Calculated properties

At the rev-vdW-DF2 level, trigonal Ga2Zn2O5 (space group P-3m1) (remark: without LO-TO splitting) shows a highest optical phonon frequency at Γ of 536 1/cm.

At the MACE-MPA-0 (machine-learned potential) level, monoclinic BaMgAg2Au3 (space group C2) (remark: without LO-TO splitting) shows a highest optical phonon frequency at Γ of 230 1/cm.